We ran PBE0-D3(BJ)//ωB97X-D3(BJ) on dissociative electron attachment to gas-phase SnCl3Br yielding SnCl2Br⁻ + Cl (remark: not checked against measurements) and found that its thermodynamic threshold energy at 0 K is -0.51 eV.
We ran ωB97M-V//ωB97X-D3(BJ) on the gas-phase EI fragmentation RuOF4 + e⁻ → [RuOF3]⁺ + F + 2e⁻ (remark: not checked against measurements) and found that its thermodynamic threshold energy at 0 K is 13.91 eV.
We ran B2GP-PLYP-D3(BJ)//ωB97X-D3(BJ) on electron-impact cracking of CH3CF=CH2 gas to H⁺ + CH3CFCH + 2e⁻ (parent molecule: 2-fluoropropene) (remark: this method's mean absolute error is over its lab check's limit) and found that its thermodynamic threshold energy at 0 K is 18.43 eV.
We ran CCSD(T)//ωB97X-D3(BJ) on the gas-phase dissociative ionization e⁻ + cyclopentanone → C5H7O (SMILES O=C1[CH]CCC1) + H⁺ + 2 e⁻ and found that its thermodynamic threshold energy at 0 K is 17.51 eV.
When the gas-phase reaction e + PbOF2 → PbOF + F⁺ + 2e is calculated with r2SCAN-D4//ωB97X-D3(BJ) (remark: not checked against measurements), the thermodynamic threshold energy at 0 K is 19.83 eV.
When the gas-phase dissociative electron attachment e⁻ + Ti(SiH3)Cl3 → TiCl3⁻ + SiH3 is calculated with r2SCAN-D4//ωB97X-D3(BJ) (remark: not checked against measurements), the thermodynamic threshold energy at 0 K is -0.11 eV.
We ran PBE0-D3(BJ)//ωB97X-D3(BJ) on the gas-phase ion-pair formation e⁻ + RhCp(CO)(OH2) → Rh(CO)(OH2)⁺ + Cp⁻ + e⁻ (remark: not checked against measurements; a ground state's spin is unsure) and found that its thermodynamic threshold energy at 0 K is 8.08 eV.
We ran r2SCAN-D4//ωB97X-D3(BJ) on the DEA reaction of an isolated Si(OH) molecule yielding Si⁻ and neutral OH (remark: not checked against measurements) and found that its thermodynamic threshold energy at 0 K is 3.45 eV.